Relaxed structures from a DFT study of EtSH adsorbed on amorphous Ta2O5 with 4.7 OH per nm²

They can include metastable forms and reference structures, such as a clean host or a free molecule. Learned potentials proposed many of the starting structures, and made any amorphous part.

A slab (C2H18O66STa24), relaxed in r2SCAN+rVV10 with the first 49 atoms held:
111
Lattice="11.1278 0 0 -0.443 11.4116 0 0 0 33" pbc="T T F"
H 3.724 9.519 5
H 2.882 7.387 5.176
O 2.842 9.295 5.318
O 2.924 6.495 5.567
H 0.595 9.244 5.573
H 1.855 0.684 6.546
O 0.745 9.534 6.479
H 6.773 5.905 6.679
O 9.882 7.999 6.74
O 7.698 6.181 6.752
O 4.599 10.291 6.785
O 2.536 0.328 7.125
O 4.84 5.154 7.054
Ta 2.679 9.712 7.248
Ta 3.183 6.081 7.387
O 7.596 0.341 7.471
O 9.711 10.951 7.577
H 5.228 4.593 7.747
O 1.61 5.16 7.701
O 10.525 2.332 7.774
O 10.202 5.142 7.752
Ta 9.133 6.652 7.841
O 3.209 7.957 7.753
Ta 5.841 0.005 8.033
O 1.934 2.64 7.963
Ta 10.502 9.309 8.037
O 4.866 1.625 8.154
Ta 9.224 1.087 8.33
Ta 0.371 3.85 8.551
O 7.918 2.576 8.663
O 1.227 9.525 8.707
Ta 3.028 1.444 8.814
O 8.508 8.423 8.819
O 3.427 10.754 8.916
O -0.254 7.551 9.128
O 3.652 5.793 9.381
O 8.093 5.995 9.474
O 5.946 4.169 9.618
O 5.814 10.594 9.649
Ta 7.89 4.029 9.814
O 9.86 3.814 9.904
O 9.649 0.663 10.041
O 5.704 8.032 9.97
O 10.435 9.963 10.014
O 1.763 1.004 10.234
O 3.557 2.826 10.165
O 1.224 3.877 10.188
Ta 7.494 7.897 10.373
O 2.809 8.551 10.393
Ta 0.812 8.425 10.548
Ta 4.326 4.612 10.551
Ta 4.362 9.54 10.631
Ta -0.198 11.406 11.207
O 1.224 6.766 11.419
O -0.05 2.035 11.543
O 7.715 9.409 11.466
O 8.011 3.519 11.591
O 3.725 11.168 11.59
Ta 1.949 2.711 11.711
O 10.196 8.101 11.719
O 0.981 9.967 11.735
O 2.921 4.597 11.946
O 5.376 5.496 11.898
Ta 10.043 3.59 11.972
O 9.971 5.431 11.995
O 7.695 6.821 12.007
O 4.853 8.969 12.34
O 1.609 0.864 12.712
O 3.553 2.296 12.716
O 9.734 11.108 12.704
O 0.795 3.916 12.839
Ta 1.757 5.832 13.024
Ta 9.665 7.013 13.088
Ta 8.241 10.136 13.149
Ta 3.445 0.406 13.175
O 3.094 7.129 13.236
O 6.798 11.331 13.246
Ta 6.504 5.925 13.326
O 9.418 3.148 13.751
O 0.164 6.672 13.922
O 8.674 8.47 13.989
O 2.97 10.043 14.022
Ta 4.052 8.505 14.133
O 8.354 5.666 14.162
O 6.317 4.255 14.269
O 5.693 7.211 14.295
O 4.96 0.801 14.403
H 0.498 10.084 14.626
O 2.324 5.245 14.824
Ta 8.058 3.772 14.879
Ta 6.612 0.336 15.067
O 5.493 9.673 15.103
O 8.051 10.713 15.191
O 7.44 2.028 15.314
H 1.83 4.566 15.293
H 6.171 9.066 15.425
C 0.198 10.338 15.644
H 10.484 11.029 15.591
S 2.231 1.144 15.659
H 3.001 6.919 15.805
O 3.363 7.823 15.786
H 8.4 10.169 15.901
H -0.124 9.416 16.135
H 3.367 1.358 16.346
H 2.229 10.301 16.381
C 1.352 10.945 16.418
O 8.596 4.264 16.627
O 6.328 0.127 16.967
H 8.57 3.682 17.39
H 5.504 10.759 17.376
H 1.081 11.144 17.455

A slab (C2H18O66STa24), relaxed in r2SCAN+rVV10 with the first 49 atoms held:
111
Lattice="11.1278 0 0 -0.443 11.4116 0 0 0 33" pbc="T T F"
H 3.724 9.519 5
H 2.882 7.387 5.176
O 2.842 9.295 5.318
O 2.924 6.495 5.567
H 0.595 9.244 5.573
H 1.855 0.684 6.546
O 0.745 9.534 6.479
H 6.773 5.905 6.679
O 9.882 7.999 6.74
O 7.698 6.181 6.752
O 4.599 10.291 6.785
O 2.536 0.328 7.125
O 4.84 5.154 7.054
Ta 2.679 9.712 7.248
Ta 3.183 6.081 7.387
O 7.596 0.341 7.471
O 9.711 10.951 7.577
H 5.228 4.593 7.747
O 1.61 5.16 7.701
O 10.525 2.332 7.774
O 10.202 5.142 7.752
Ta 9.133 6.652 7.841
O 3.209 7.957 7.753
Ta 5.841 0.005 8.033
O 1.934 2.64 7.963
Ta 10.502 9.309 8.037
O 4.866 1.625 8.154
Ta 9.224 1.087 8.33
Ta 0.371 3.85 8.551
O 7.918 2.576 8.663
O 1.227 9.525 8.707
Ta 3.028 1.444 8.814
O 8.508 8.423 8.819
O 3.427 10.754 8.916
O -0.254 7.551 9.128
O 3.652 5.793 9.381
O 8.093 5.995 9.474
O 5.946 4.169 9.618
O 5.814 10.594 9.649
Ta 7.89 4.029 9.814
O 9.86 3.814 9.904
O 9.649 0.663 10.041
O 5.704 8.032 9.97
O 10.435 9.963 10.014
O 1.763 1.004 10.234
O 3.557 2.826 10.165
O 1.224 3.877 10.188
Ta 7.494 7.897 10.373
O 2.809 8.551 10.393
Ta 0.809 8.428 10.54
Ta 4.327 4.611 10.55
Ta 4.377 9.513 10.611
Ta -0.206 11.401 11.22
O 1.214 6.762 11.402
O 7.69 9.41 11.475
O 3.77 11.205 11.517
O -0.043 2.027 11.568
O 8.007 3.501 11.585
Ta 1.95 2.717 11.717
O 10.179 8.094 11.683
O 0.984 9.974 11.732
O 2.917 4.599 11.949
O 5.366 5.504 11.896
Ta 10.032 3.581 11.986
O 9.961 5.423 11.975
O 7.68 6.819 11.991
O 4.82 8.998 12.343
O 3.571 2.291 12.684
O 9.696 11.105 12.695
O 1.635 0.868 12.768
O 0.792 3.924 12.842
Ta 1.748 5.841 13.01
Ta 9.644 7.007 13.049
Ta 3.487 0.382 13.088
O 3.068 7.155 13.215
Ta 8.186 10.161 13.164
Ta 6.475 5.955 13.335
O 6.711 11.322 13.265
O 9.4 3.189 13.762
O 0.14 6.675 13.899
O 8.654 8.477 13.954
O 2.897 10.07 14.013
O 8.326 5.696 14.137
Ta 3.998 8.537 14.143
O 6.284 4.312 14.304
O 5.664 7.258 14.281
O 4.835 0.792 14.473
O 2.319 5.29 14.823
Ta 8.025 3.792 14.903
Ta 6.538 0.358 15.096
O 5.411 9.697 15.133
O 7.988 10.724 15.191
O 7.378 2.045 15.287
H 1.901 4.562 15.289
H 6.071 9.105 15.514
H 10.763 9.25 15.452
H 2.989 6.876 15.756
O 3.321 7.795 15.763
H 8.656 7.698 15.918
H 8.374 10.263 15.943
H 0.053 6.932 16.331
C 0.053 9.09 16.448
H 1.139 9.162 16.359
O 8.61 4.343 16.584
H 8.747 5.274 16.883
O 6.339 0.143 16.982
C 10.809 7.722 16.983
H -0.3 9.886 17.108
S 9.002 7.484 17.205
H 5.534 10.816 17.474
H 0.09 7.561 17.982

A slab (C2H18O66STa24), relaxed in r2SCAN+rVV10 with the first 49 atoms held:
111
Lattice="11.1278 0 0 -0.443 11.4116 0 0 0 33" pbc="T T F"
H 3.724 9.519 5
H 2.882 7.387 5.176
O 2.842 9.295 5.318
O 2.924 6.495 5.567
H 0.595 9.244 5.573
H 1.855 0.684 6.546
O 0.745 9.534 6.479
H 6.773 5.905 6.679
O 9.882 7.999 6.74
O 7.698 6.181 6.752
O 4.599 10.291 6.785
O 2.536 0.328 7.125
O 4.84 5.154 7.054
Ta 2.679 9.712 7.248
Ta 3.183 6.081 7.387
O 7.596 0.341 7.471
O 9.711 10.951 7.577
H 5.228 4.593 7.747
O 1.61 5.16 7.701
O 10.525 2.332 7.774
O 10.202 5.142 7.752
Ta 9.133 6.652 7.841
O 3.209 7.957 7.753
Ta 5.841 0.005 8.033
O 1.934 2.64 7.963
Ta 10.502 9.309 8.037
O 4.866 1.625 8.154
Ta 9.224 1.087 8.33
Ta 0.371 3.85 8.551
O 7.918 2.576 8.663
O 1.227 9.525 8.707
Ta 3.028 1.444 8.814
O 8.508 8.423 8.819
O 3.427 10.754 8.916
O -0.254 7.551 9.128
O 3.652 5.793 9.381
O 8.093 5.995 9.474
O 5.946 4.169 9.618
O 5.814 10.594 9.649
Ta 7.89 4.029 9.814
O 9.86 3.814 9.904
O 9.649 0.663 10.041
O 5.704 8.032 9.97
O 10.435 9.963 10.014
O 1.763 1.004 10.234
O 3.557 2.826 10.165
O 1.224 3.877 10.188
Ta 7.494 7.897 10.373
O 2.809 8.551 10.393
Ta 0.812 8.438 10.547
Ta 4.33 4.613 10.55
Ta 4.362 9.54 10.64
Ta 0.237 0 11.207
O 1.226 6.776 11.439
O -0.053 2.036 11.527
O 7.719 9.407 11.466
O 8.011 3.523 11.591
O 3.707 11.154 11.604
Ta 1.955 2.698 11.706
O 10.203 8.106 11.721
O 0.989 9.979 11.725
O 5.379 5.503 11.889
Ta 10.049 3.591 11.968
O 2.936 4.58 11.971
O 9.977 5.431 11.986
O 7.703 6.817 12.001
O 4.848 8.964 12.346
O 1.585 0.871 12.713
O 3.552 2.262 12.711
O 9.733 11.106 12.703
O 0.798 3.905 12.834
Ta 1.767 5.832 13.012
Ta 9.667 7.011 13.081
Ta 3.413 0.373 13.194
O 3.141 7.084 13.222
Ta 8.244 10.13 13.154
O 6.776 11.299 13.248
Ta 6.51 5.927 13.319
O 9.419 3.136 13.746
O 0.158 6.666 13.917
O 8.667 8.463 13.985
O 2.94 10.01 14.039
Ta 4.048 8.49 14.146
O 8.356 5.652 14.155
O 6.307 4.256 14.257
O 5.713 7.211 14.293
O 4.923 0.741 14.433
Ta 8.049 3.758 14.862
O 2.18 5.304 14.894
Ta 6.603 0.311 15.064
H 1.713 2.382 15.115
O 5.49 9.65 15.119
O 8.068 10.732 15.178
O 7.398 2.023 15.283
H 6.176 9.041 15.421
S 2.032 1.143 15.54
H 1.417 5.131 15.452
H 4.447 2.884 15.581
H 2.992 6.851 15.743
O 3.376 7.75 15.768
H 8.465 10.257 15.912
C 3.959 2.913 16.555
H 3.286 3.771 16.556
O 8.597 4.227 16.614
C 3.216 1.624 16.845
H 3.9 0.777 16.908
O 6.394 0.102 16.976
H 4.722 3.07 17.322
H 8.539 3.639 17.371
H 5.622 10.72 17.402
H 2.659 1.679 17.781

A slab (C2H18O66STa24), relaxed in r2SCAN+rVV10 with the first 49 atoms held:
111
Lattice="11.1278 0 0 -0.443 11.4116 0 0 0 33" pbc="T T F"
H 3.724 9.519 5
H 2.882 7.387 5.176
O 2.842 9.295 5.318
O 2.924 6.495 5.567
H 0.595 9.244 5.573
H 1.855 0.684 6.546
O 0.745 9.534 6.479
H 6.773 5.905 6.679
O 9.882 7.999 6.74
O 7.698 6.181 6.752
O 4.599 10.291 6.785
O 2.536 0.328 7.125
O 4.84 5.154 7.054
Ta 2.679 9.712 7.248
Ta 3.183 6.081 7.387
O 7.596 0.341 7.471
O 9.711 10.951 7.577
H 5.228 4.593 7.747
O 1.61 5.16 7.701
O 10.525 2.332 7.774
O 10.202 5.142 7.752
Ta 9.133 6.652 7.841
O 3.209 7.957 7.753
Ta 5.841 0.005 8.033
O 1.934 2.64 7.963
Ta 10.502 9.309 8.037
O 4.866 1.625 8.154
Ta 9.224 1.087 8.33
Ta 0.371 3.85 8.551
O 7.918 2.576 8.663
O 1.227 9.525 8.707
Ta 3.028 1.444 8.814
O 8.508 8.423 8.819
O 3.427 10.754 8.916
O -0.254 7.551 9.128
O 3.652 5.793 9.381
O 8.093 5.995 9.474
O 5.946 4.169 9.618
O 5.814 10.594 9.649
Ta 7.89 4.029 9.814
O 9.86 3.814 9.904
O 9.649 0.663 10.041
O 5.704 8.032 9.97
O 10.435 9.963 10.014
O 1.763 1.004 10.234
O 3.557 2.826 10.165
O 1.224 3.877 10.188
Ta 7.494 7.897 10.373
O 2.809 8.551 10.393
Ta 4.323 4.607 10.545
Ta 0.809 8.428 10.545
Ta 4.378 9.513 10.609
Ta -0.209 11.404 11.22
O 1.222 6.763 11.408
O 7.696 9.402 11.479
O 3.768 11.201 11.515
O -0.044 2.03 11.568
O 8.007 3.513 11.589
Ta 1.951 2.716 11.719
O 10.201 8.098 11.711
O 0.992 9.983 11.724
O 5.366 5.517 11.874
Ta 10.037 3.592 11.987
O 2.924 4.595 11.952
O 9.961 5.43 11.991
O 7.697 6.818 11.989
O 4.834 8.998 12.342
O 3.573 2.282 12.679
O 9.697 11.104 12.696
O 1.629 0.871 12.77
O 0.796 3.926 12.843
Ta 1.755 5.841 13.015
Ta 3.479 0.374 13.084
Ta 9.658 7.017 13.081
O 3.082 7.152 13.214
Ta 8.192 10.155 13.173
Ta 6.488 5.945 13.302
O 6.711 11.316 13.259
O 9.405 3.192 13.768
O 0.154 6.662 13.913
O 8.655 8.477 13.97
O 2.9 10.057 14.002
O 8.321 5.695 14.146
Ta 4.01 8.535 14.136
O 6.288 4.287 14.259
O 5.679 7.237 14.266
O 4.828 0.782 14.468
O 2.345 5.292 14.826
Ta 8.014 3.783 14.889
Ta 6.534 0.347 15.086
O 5.412 9.688 15.145
O 7.978 10.715 15.194
O 7.374 2.037 15.272
H 1.849 4.641 15.33
H 6.073 9.131 15.582
H 2.983 6.875 15.733
O 3.364 7.776 15.764
H 7.268 7.334 15.854
H 8.278 10.171 15.931
H 5.322 5.604 16.508
O 8.546 4.335 16.601
H 8.447 5.246 16.935
O 6.343 0.147 16.978
S 7.569 7.574 17.144
H 5.196 7.918 17.433
H 5.568 10.812 17.477
C 5.441 5.785 17.577
C 5.912 7.202 17.837
H 6.133 5.048 17.986
H 4.464 5.636 18.042
H 6.027 7.399 18.904
